Computed values

Compound, Space group, System, Theory, Remark, Result
CeAl2Ge2(11-20) surface, #164, 8.5 Å film, PBEsol, -, surface energy 1.1 J/m²
RuFeRhGa(110) surface, #216, 8.4 Å film, LDA, -, net moment 0.9 μB per atom
CsTlTaCl6, #156, -, PBEsol, -, transverse speed of sound in a polycrystal 1.101 km/s; elastic Debye temperature 120.0 K
Ni2B, Pnma, "(001) surface, 9.3 Å film", PBEsol, -, surface energy 2.5 J/m²
Sn4S3SeTe4, P3m1, "neutral Se-on-S antisite (site 3 of 3), 36-atom cell, from the pure elements", HSE06+D3(BJ), doubtful: it includes the strain energy of another functional's geometry, defect formation energy 0.0 eV
Sr5Ga2, #15, -, PET-OMAD-S (machine-learned potential), -, lowest optical phonon at the zone centre (negative if imaginary) 38.74 cm⁻¹
Zr2Mo3Ge4(010) surface, #14, 10.2 Å film, HSEsol, -, work function 3.7 eV
Sc4AgZn2Al, R-3m, "(10-10) surface, 4.1 Å film", HSE06, -, work function 3.5 eV
BaCa3Sn2Sb4, #5, -, PET-MAD-S 1.6 (machine-learned potential), -, shear modulus (Hill average) 19.14 GPa; Young's modulus (Hill average) 49.57 GPa; highest zone-centre vibration of the computed cell 173.2 cm⁻¹; energy of mixing from Ba2SnSb2 and Ca2SnSb2 in the Immm structure 24.77 meV/atom; Poisson's ratio (Hill average) 0.295; longitudinal speed of sound in a polycrystal 3.550 km/s
InGeS3, C2/m, "sheet, 1 layer", r2SCAN+D3(BJ), -, electron affinity 4.7 eV
calcium peroxide (CaO2), #71, "(001)-oriented surface, 13.7 Å film", optB88-vdW, -, electron affinity 2.6 eV
MgCd2Zn2S5, #8, -, PBEsol, -, volume 22 Å³ per atom
FePb2C6N6, #147, "freestanding sheet, 2 layers", HISS, -, ionization potential 5.7 eV
Ru3Co, #187, "C_i^{0}, 36-atom cell", r²SCAN, -, largest shift of a host atom 0.180 Å
Pt2Sn3(10-11) surface, #167, 11.1 Å film, r²SCAN, doubtful, density of states within about 0.2 eV of the Fermi level 0.503 states/eV per atom
Ga5NP3As, #160, -, PET-OMAD-S+D3(BJ) (machine-learned potential), -, shear modulus (Hill average) 44.18 GPa; Young's modulus (Hill average) 113.9 GPa; elastic constant C11 151.3 GPa; elastic constant C12 63.25 GPa; elastic constant C13 48.56 GPa; elastic constant C33 188.2 GPa
CdHg2Zn3Te6, #6, "Cd_Hg^{0} (site 1 of 2), 24-atom cell", r²SCAN, -, mean outward shift of the defect site's first shell of neighbours -0.007 Å; largest shift of a host atom 0.010 Å
Cs2WSBr5, #107, "P_S, 1 in 4", r2SCAN+SOC, doubtful: it includes the strain energy of another functional's geometry, substitution energy 1.4 eV
CsTlCu2Cl4(100) surface, #23, 18.4 Å film, SG4, doubtful: it includes the strain energy of another functional's geometry, surface energy 0.1 J/m²
LaIrSbO, #129, "Ir_La^{0}, 32-atom cell", r²SCAN, -, density of states within about 0.4 eV of the Fermi level 0.255 states/eV per atom
V6Au, #148, -, PET-OMAD-S (machine-learned potential), -, shear modulus (Hill average) 44.98 GPa; Young's modulus (Hill average) 124.5 GPa; elastic constant C11 241.7 GPa; elastic constant C12 154.4 GPa; elastic constant C13 145.9 GPa; elastic constant C33 243.3 GPa
TiRuNiAl, #216, "Al_Ru^{0}, 32-atom cell", M11-L, -, density of states within about 0.4 eV of the Fermi level 0.730 states/eV per atom
manganese metagermanate (MnGeO3), #15, "(001)-oriented surface, 7.7 Å film", r²SCAN, not the ground state, largest spin moment on one atom 4.379 μB
RhCoPt2, #166, -, HSE06, -, calculated band gap 0.0 eV
W5Mo, P4/mmm, "(101) surface, 12.0 Å film", r2SCAN+SOC, -, density of states within about 0.2 eV of the Fermi level 0.611 states/eV per atom
MoPt6Ni5, -, "(001) surface slab, about 11 Å thick ({110} on the underlying tetragonal axes), with Pd for the outermost Ni", HSE06, -, density of states within about 0.2 eV of the Fermi level 0.350 states/eV per atom; spin polarisation near the Fermi level -3.77 %; largest spin moment on one atom 1.370 μB
Cd2ZnSe3, P3m1, "In substituting for Cd (site 2 of 2), 1 in 8", LDA, doubtful: it includes the strain energy of another functional's geometry, substitution energy 0.8 eV
Fe5Pt4Pd(110) surface, #123, 7.6 Å film, HSE03, -, density of states within about 0.2 eV of the Fermi level 0.430 states/eV per atom; spin polarisation near the Fermi level -45.23 %; largest spin moment on one atom 3.651 μB
Ba6SnGeO2, #225, -, MACE-MPA-0 (machine-learned potential), -, volume 32 Å³ per atom
SrVZnF6(11-20) surface, #149, 5.4 Å film, HSE06, -, mean distance to the nearest neighbour 2.010 Å; distance between the film's outermost nuclei 4.396 Å; shortest distance between two atoms 1.866 Å
Nb2RhAl3, P63/mmc, "(10-10) surface, 4.5 Å film", HSE06, doubtful: it includes the strain energy of another functional's geometry, surface energy 2.1 J/m²
CoCrFeO4, Imma, "neutral O interstitial, 28-atom cell, from the pure elements", r²SCAN, not the ground state, defect formation energy 2.2 eV